Q: What does r2SCAN give for ZnNa6S4 [P6_3mc, no. 186]?
A: The bulk modulus B_0 is 34 GPa.

Q: What does r2SCAN give for Pd4Zr2HfP4 [Pm, no. 6]?
A: The bulk modulus B_0 is 149 GPa.